Computed values

At the ωB97X-D3(BJ) level, the reactant complex of the gas-phase abstraction Ru(cymene)(tmm) + OH → Ru(cyclo[C(CH(CH3)2)CHCHC(CH2)CHCH])(tmm) + H2O (doublet; cymene: p-cymene, tmm: trimethylenemethane) shows a distance between the C and H atoms whose bond is broken in the reaction of 1.10 Å, a MBO(C–H) for the bond broken during the reaction of 0.96, a r(O–H) for the bond made in the reaction of 4.77 Å and an oxygen-hydrogen bond order from Mayer analysis for the bond that the reaction forms of 0.00.